Computed values

HSE predicts that yttrium copper sulfide (YCu3S3) (space group R-3) has a theoretical band-gap energy of 2.19 eV. As measured, YCu3S3 (trigonal, P-3) has a band gap of 1.78 eV (conductivity).

r²SCAN predicts that LiLa2IrO6 (space group P21/c) has a theoretical minimum direct band gap of 0.41 eV.

r²SCAN gives fluorite-type niobium dihydride (space group Fm-3m) an E_form of -0.27 eV per atom.

r²SCAN gives lead gallium osmium oxide (Pb2GaOsO6) (space group C2/m) a cell volume per atom of 12.2 A^3/atom.

r2SCAN+U predicts that calcium magnesium oxide (Ca4MgO5) (space group R-3m) has a net magnetization of 0.00 μB per atom.

r²SCAN gives double perovskite LiBa2IO6 a cell volume per atom of 13.7 A^3/atom.

r2SCAN+rVV10 gives rubidium sodium palladium carbide (RbNa3Pd2C4) (space group P3m1) a theoretical band-gap energy of 1.22 eV.

r²SCAN predicts that Hf8Pd11 (space group P4mm) has a ρ of 12.57 g/cm^3, an atomisation energy per atom of 5.71 eV per atom and a N(EF) of 0.554 per eV per atom.